Compound; Space group; Case; Method; net magnetic moment μ [μB per atom]
CrO2S3Sb2; #139; magnetic ordering: ferromagnetic; DFT (PBEsol); 0.34
O12Ru7Si2; #15; in the Fe7Si2O12 lattice; r2SCAN meta-GGA; 0.24
Co6SbSi; #123; -; DFT-LDA; 0.18
NiWO4; P2/c; -; vdW-DF2; 0.33
Hf2Ti2Cr3N7; R3m; -; DFT (PBEsol); 0.43
CoFe4Pt3; #12; -; DFT (PBEsol); 1.70
WIr2Co; Ama2; -; rVV10+SOC; 0.13
BaNiO2; #152; parallel spin alignment; HSE06 hybrid DFT; 0.50
BaK2MnO8V2; #164; -; PBEsol+SOC; 0.36
HO2SrV; #123; -; DFT (PBEsol); 0.00
AlCoRuTa; #47; -; SOGGA; 0.17
Eu2Zn7Al; P-4m2; -; AM05+U; 1.43